Calculated properties

bare Co(0001) slab, C atom (in C2H6Si; bonded to 3 H and Si; one of 2 alike) of the adsorbed product of the step SiMe3* → SiMe2* + Me* (earlier: SiMe3(NMe2) dissociates at its bond to NMe2), areal coverage of 1.19 per square nanometer by r2SCAN ΔSCF on r2SCAN+rVV10 geometries (remark: not checked against measurements; the product may have lower forms) -> C 1s binding energy plus the adsorbate-free surface's work function, minus the 1s binding energy of C bonded to 3 H and one Si in gas-phase Me3SiNMe2 -0.87 eV, initial-state contribution to ΔE_B(C 1s), referred to the vacuum level by adding the adsorbate-free slab's work function, relative to the C site with one Si and 3 H neighbors in (CH3)3SiN(CH3)2(g) 1.45 eV, C 1s final-state shift relative to C bonded to 3 H and Si in gas-phase DMATMS (vacuum-referenced by adding the adsorbate-free surface's work function) -2.32 eV
bare W(110) slab, C atom (in C6H18HfN3; bonded to 3 H and N; one of 6 alike) of the adsorbed product of the step Hf(NMe2)4 → Hf(NMe2)3* + NMe2*, areal coverage of 0.88 per square nanometer by RPBE ΔSCF on r2SCAN+rVV10 geometries (remark: not checked against measurements; the product may have lower forms) -> C 1s core-level shift (CLS) referenced to C with 3 H and one N as neighbors in the free Hf(NMe2)4 molecule, with the adsorbate-free substrate's work function added -0.77 eV
Ru(0001) with a quarter monolayer of atomic oxygen adsorbed at hcp hollows in a (2×2) arrangement, C atom (in C2H6N; bonded to 3 H and N; C-N 1.46 Å) of the adsorbed product of the step SiMe3(NMe2) → SiMe3* + NMe2*, areal coverage of 0.99 per square nanometer by RPBE ΔSCF on r2SCAN+rVV10 geometries (remark: not checked against measurements; the product may have lower forms) -> C 1s binding energy plus the adsorbate-free surface's work function, minus the 1s binding energy of C bonded to 3 H and one N in gas-phase Me3SiNMe2 -0.75 eV
hydroxylated wz-ZnO(0001) (5.6 μ-OH nm⁻²), C atom (in C6H6N; bonded to N and 2 C) of the adsorbed product of the step OH* + aniline → NHPh* + H2O, areal coverage of 0.92 per square nanometer by HSE06 ΔSCF on r2SCAN+rVV10 geometries (remark: not checked against measurements; the slab has an unscreened polarization field; the product may have lower forms) -> C 1s XPS chemical shift with respect to aniline in the gas phase (C bonded to N and 2 C) -2.46 eV
pristine surface of amorphous InGaZnO₄, C atom (bonded to 3 H and C; C-C 1.51 Å) of intact adsorbed AlMe2(OiPr), areal coverage of 0.86 per square nanometer by HSE06 ΔSCF on r2SCAN+rVV10 geometries (remark: not checked against measurements; one small patch, and a learned potential made the glass) -> C 1s binding energy shift relative to C bonded to 3 H and C in gas-phase AlMe2(OiPr) 0.22 eV
bare Si(100), with buckled dimers (p(2×2)), C atom (in C2H6N; bonded to 3 H and N; one of 2 alike) of the adsorbed product of the step SiMe3(NMe2) → SiMe3* + NMe2*, coverage 0.85 per nm² by PBEsol ΔSCF on r2SCAN+rVV10 geometries (remark: not checked against measurements; the product may have lower forms) -> C 1s core-level shift relative to C bonded to 3 H and one N in gas-phase SiMe3(NMe2) -0.97 eV
(101)-oriented α-cristobalite SiO₂ with a single-silanol surface concentration of 4.9 × 10¹⁴ cm⁻², C atom (in C4H14HfN3; bonded to 3 H and N; one of 4 alike) of the adsorbed product of the step O-Hf(C5H5)(NMe2)2* + NH3 → O-Hf(NH2)(NMe2)2* + CpH (earlier: HfCp(NMe2)3 binds at O-H and loses NMe2 as HNMe2), areal coverage of 0.61 per square nanometer by r2SCAN ΔSCF on r2SCAN+rVV10 geometries (remark: not checked against measurements; the product may have lower forms) -> BE(C 1s) − BE(C 1s of C bound to 3 H and one N in gas-phase HfCp(NMe2)3) 0.09 eV, C 1s core-level shift in the initial-state approximation, referenced to C bonded to 3 H and N in gaseous tris(dimethylamido)cyclopentadienylhafnium 0.41 eV, electronic relaxation component of the C 1s core-electron binding energy (CEBE) shift from C coordinated by 3 H and one N in gas-phase (C5H5)Hf[N(CH3)2]3 -0.32 eV
β-Si3N4(0001) with 6.0 NH2 and 6.0 NH per nm², C atom (in CO; bonded to O, and to N and Si of the surface) of reacted CO (turned into CH2NO (with NH2 from the slab, on Si)), coverage 0.67 per nm² by HSE06 ΔSCF on r2SCAN+rVV10 geometries (remark: not checked against measurements; other products may be lower; less sure, as electrons probably drifted into a level that the hole pulls down) -> ΔBE(C 1s) vs. C bonded to O in CO(g) -5.43 eV
amorphous Al₂O₃ surface with OH at an areal density of 7.2 nm⁻², C atom (bonded to 3 H and C; one of 2 alike) of intact adsorbed SiH3(NEt2), areal coverage of 0.90 per square nanometer by r2SCAN ΔSCF on r2SCAN+rVV10 geometries (remark: not checked against measurements; one small patch, and a learned potential made the glass; the surface is metastable, as it has a lower form) -> core-level C 1s binding-energy shift (relative to C bonded to 3 H and C in gaseous SiH3(NEt2)) -0.29 eV, initial-state part of the C 1s shift (relative to C bonded to 3 H and C in gaseous SiH3(NEt2)) 0.50 eV, final-state (screening) part of the C 1s shift (relative to C bonded to 3 H and C in gaseous SiH3(NEt2)) -0.79 eV
bare Ir(111) slab, C atom (in C8H13Pt; bonded to H, 2 C and Pt; one of 2 alike) of the adsorbed product of the step Pt(MeCp)Me3 → Pt(MeCp)Me2* + Me*, areal coverage of 0.98 per square nanometer by PBEsol ΔSCF on r2SCAN+rVV10 geometries (remark: not checked against measurements; the product may have lower forms) -> core-level C 1s binding-energy shift (relative to C bonded to H, 2 C and Pt in gaseous Pt(MeCp)Me3, 1.43, 1.43 and 2.33 Å from its heavy neighbours, after adding the adsorbate-free surface's work function) -0.30 eV
bare InP (110) substrate, C atom (in C2H6Ga; bonded to 3 H and Ga; one of 2 alike) of reacted GaMe3 (split into C2H6Ga (on P) and CH3 (on In)), areal coverage of 0.68 per square nanometer by PBEsol ΔSCF on r2SCAN+rVV10 geometries (remark: not checked against measurements; other products may be lower) -> C 1s binding energy shift with respect to C bound to 3 H and one Ga in gaseous trimethylgallium -0.81 eV
hydroxylated (1̄11) face of monoclinic-phase ZrO₂ bearing 4.5 bridging OH groups per square nanometer, C atom (in C3H7Cl2Si; bonded to 3 H and C) of reacted Si(nPr)Cl3 (split into C3H7Cl2Si (on O and Zr) and Cl (on Zr)), areal coverage of 0.75 per square nanometer by PBEsol ΔSCF on r2SCAN+rVV10 geometries (remark: not checked against measurements; other products may be lower) -> core-level C 1s binding-energy shift (relative to C bonded to 3 H and C in gaseous Si(nPr)Cl3) -1.58 eV